Calculations on a neutral Se vacancy (site 4 of 7) in triclinic Cs$_{3}$SnPSe$_{7}$ (P$\bar{1}$, No. 2) (calculated in a cell of 24 atoms) with PBEsol yield a mean outward NN displacement Δr around the defect of -0.192 Å and a maximum host-atom displacement of 0.503 Å.
With PBEsol, we obtain for a neutral Ca vacancy in tetragonal CaNiSb$_{2}$ (P4/nmm, No. 129) (calculated in a cell of 32 atoms) a DOS within ~0.4 eV of E$_{F}$ of 0.587 states/eV per atom.
Calculations on substitutional Ru on the Cu site in orthorhombic SrCuO$_{2}$ (Cmcm, No. 63) (1 out of 8) with BLYP (remark: doubtful) yield a spin polarization P close to the Fermi level of -10.98 % and a total magnetization of the cell of 2.603 μ_B.
With LDA, we obtain for a (110)-oriented film of PdCd (roughly 11 Å in thickness, outermost Cd sites occupied by Hg) (remark: doubtful) a DOS within ~0.2 eV of E$_{F}$ of 0.452 states/eV per atom.
Calculations on a (11$\bar{2}$0)-oriented rhombohedral SrAl surface (R$\bar{3}$m, No. 166) (8.9 Å thick film) with r2SCAN yield a DOS within ~0.2 eV of E$_{F}$ of 0.984 states/eV per atom.
Calculations on tetragonal ScTiAg$_{4}$ (P4/mmm, No. 123) with SevenNet-l3i5 (machine-learned potential) yield a bulk modulus B of 101 GPa.
Calculations on substitutional Cr on the Mn site in cubic MnRh$_{2}$Al (Fm$\bar{3}$m, No. 225) (1 out of 8) with r2SCAN yield a DOS within ~0.4 eV of E$_{F}$ of 0.458 states/eV per atom, a spin polarization P close to the Fermi level of 59.02 %, a total magnetization of the cell of 32.89 μ_B and a maximum local spin moment of 3.873 μ_B.
Calculations on substitutional Re in cubic Ag (Fm$\bar{3}$m, No. 225) (1 out of 27) with AM05 yield a spin polarization P close to the Fermi level of -24.63 %.
With PBEsol, we obtain for orthorhombic HfAu$_{5}$Ag$_{2}$ (Fmmm, No. 69) a volume of 17.2 Å³/atom.
Calculations on a (10$\bar{1}$0)-oriented hexagonal Au$_{3}$Cu$_{2}$Zn$_{3}$ surface (P$\bar{6}$2m, No. 189) (12.1 Å thick film) with PET-OMat-S (machine-learned potential) yield a γ$_{surf}$ of 0.87 J m⁻².
Calculations on a sheet of NbTe2 (P63/mmc) (1 layer) with rVV10 yield a DOS within ~0.2 eV of E$_{F}$ of 0.807 states/eV per atom.
With MACE-MPA-0 (machine-learned potential), we obtain for tetragonal BaCu$_{2}$P$_{2}$ (I4/mmm, No. 139) an elastic stiffness coefficient c$_{44}$ of 30.40 GPa, a ν$_{VRH}$ of 0.292, a polycrystalline longitudinal elastic wave velocity v$_{l}$ of 4.148 km/s, a polycrystalline transverse sound velocity of 2.248 km/s and a Debye temperature from elastic wave velocities of 276.5 K.
Calculations on the (110) surface of YPd2Sn (Fm-3m) (9.5 Å film) with HISS yield a workfunction of 3.41 eV.
Calculations on substitutional Si on the As site in cubic Cu$_{3}$AsSe$_{4}$ (P$\bar{4}$3m, No. 215) (1 out of 8) with PBEsol yield a DOS within ~0.4 eV of E$_{F}$ of 0.452 states/eV per atom.
With DD-r²SCANH, we obtain for Ni substituting for Rh in AcRhH6 (R-3m) (1 in 4) a computed maximum gap around the Fermi energy of 2.388 eV and a computed electronic gap between occupied and empty levels of 0.000 eV.
With AM05, we obtain for LaY2Sc2 (P4/mbm) (remark: doubtful: it includes the strain energy of another functional's geometry) a formation energy of 0.11 eV per atom.